formula & symmetry & case & functional & remark & vacuum work function [eV] \\
\hline
CuNiS$_4$ & - & P atom occupying a S lattice site (site 2 of 2) in a sheet, 1 in 24 & DFT-PBEsol & - & 5.00 \\
WRu5 & P-62m & (10-10) surface, 16.3 Å film & DFT-PBEsol & - & 4.56 \\
In$_5$AgMg$_4$ & #123 & (1 1 0) facet, 6.8 Å film & DFT-HSE06 & doubtful & 3.92 \\
GaAuMg$_6$ & #139 & (1 0 0) facet, 7.4 Å film & DFT-PBEsol & - & 3.88 \\
WTi$_2$ & #139 & (1 1 0) facet, 11.3 Å film & r2SCAN+SOC & - & 4.61 \\
MoTiHf$_2$N$_2$ & #38 & (0 1 0) facet, 14.9 Å film & optB88-vdW & - & 3.93 \\
Pd$_5$Rh & #65 & (0 1 0) facet, 11.6 Å film & optB88-vdW & - & 5.12 \\
YbFe2Ge2 & I4/mmm & (100) surface, 7.7 Å film & HISS & doubtful & 3.98 \\